Formula	Case	Method	Remark	Distance from Ba to its nearest atom [Å]
single Ba impurity in carbon-doped silicon oxide (SiCOH) with 25% CH2 bridging	charge +2, mean over cells' lowest sites	r2SCAN meta-GGA	this method missed its lab check; the glass is a bond-switching model	2.66